Calculated properties

With r²SCAN, we obtain for Au3 Na2 Pd1 in R-3m, no. 166 a second-largest principal plasma energy ħω_p as a fraction of the largest of 1, a solar absorptance αs (flat surface) of 39 % and a color coordinate difference a* − b* of 1.0.
Calculations on Fe2 Mn1 O6 Ti1 in R3, no. 146 (start: r²SCAN) with spin-polarised G0W0@r²SCAN (with r²SCAN+U's spin-orbit coupling added) yield a spin–orbit-corrected G₀W₀(r²SCAN) bandgap of 1.50 eV, an energy separation between spin-up and spin-down conduction band minima from single-shot GW on r2SCAN with SOC of 1.16 eV and a position of the lowest empty d state relative to the CBM from r²SCAN-based G₀W₀ with spin-orbit coupling of 0.00 eV.
Calculations on Sc2HfB6 in P6/mmm with r²SCAN yield a K0 of 214 GPa.
Calculations on Mg3 Rb2 Te4 in Pm, no. 6 with r²SCAN+rVV10 yield an E_form of -1.2 eV per atom.
With BSE on r²SCAN, we obtain for cubic RuO4 a X-ray linear dichroism (XLD) at the oxygen K edge of 0.00 Mb and a BSE core-exciton binding energy of the first O K-edge peak of 4.1 eV.
With HSE06, we obtain for Cu2 Te4 Ti1 Zn1 in P-42m, no. 111 a theoretical band gap of 1.8 eV.
With r²SCAN, we obtain for Al4 Co4 Fe4 Ga1 Si3 in P-43m, no. 215 an average volume per atom of 11 Å^3/atom.
Calculations on Mo1 O4 Pb2 in P2_1/c, no. 14 with r²SCAN+U yield a K0 of 51 GPa.
Calculations on CaMgZn4Al4Ge4 in P3m1 with r²SCAN yield an E_form of -0.2 eV per atom.
Calculations on Pr1 Te2 Y1 in R-3m, no. 166 with r²SCAN+rVV10 yield a K0 of 66 GPa.
With r²SCAN, we obtain for Al7 N5 O3 in R3m, no. 160 a K0 of 212 GPa.
Calculations on Ge1 Nd3 S2(010) in Immm, no. 71 with r²SCAN yield an electron work function of 2.8 eV.
With a fit to the RPA's screening (on r²SCAN's bands), we obtain for Al10 C10 Ca4 Mg1 in C2/m, no. 12 a range-separation parameter μ of 1.33 Å⁻¹.
Calculations on Be1 Co3 Si4 in R3m, no. 160 with r²SCAN yield an E_form of -0.4 eV per atom.
With r²SCAN+rVV10, we obtain for Ca1 Pb1 Se3 Sn1 in P3m1, no. 156 a D_calc of 6.07 g/cm3, an energy relative to the most stable decomposition products of 46 meV per atom and a cohesion energy of 3.93 eV per atom.
Calculations on C2 Cr1 Tc2(10-13) in P6_3/mmc, no. 194 (no spin) with r²SCAN yield an electron work function of 4.7 eV.